Calculated properties

Cl-doped 2H-MoS2 (P63/mmc, 6.25% of S sites substituted, 2.3×10²¹ cm⁻³) (bulk layered crystal, periodic array of neutral dopants, at the undoped r2SCAN+rVV10 lattice, site symmetry 3m, no spin-orbit coupling) was studied in LAK on r²SCAN+rVV10 geometries (remark: not checked against measurements; another form is close in energy, and other methods may prefer it; its carriers are neither clearly free nor bound; the conduction band edge is ill-defined), where its shift of the lowest majority-spin component of the split CBM relative to the undoped CBM equals -0.685 eV, its spectral weight of the lowest-energy component of the split conduction band edge E_c for majority-spin electrons equals 14 %, its ΔE on doping (2nd-lowest sublevel of the split CB edge, majority spin) equals -0.212 eV, its spectral weight of the second-lowest component of the split conduction band edge, spin majority equals 38 %, its doping-induced shift of the third-lowest level into which the conduction band edge splits, majority spin equals -0.160 eV and its majority-spin spectral weight of the third-lowest split conduction-band-edge level equals 17 %.
Within DFT-r2SCAN, 4H-SiC (P63mc) with N on 0.781% of the Si sites (3.8×10²⁰ cm⁻³) (periodic array of neutral dopants, site beside 4 C (quasi-cubic), at the undoped r2SCAN lattice, site symmetry m, no spin-orbit coupling) (remark: not checked against measurements; another form is close in energy, and other methods may prefer it) is found to have a shift of the lowest majority-spin component of the split CBM relative to the undoped CBM of -0.052 eV, a spectral weight of the lowest-energy component of the split conduction band edge E_c for majority-spin electrons of 27 %, a ΔE on doping (2nd-lowest sublevel of the split CB edge, majority spin) of 0.019 eV and a spectral weight of the second-lowest component of the split conduction band edge, spin majority of 65 %.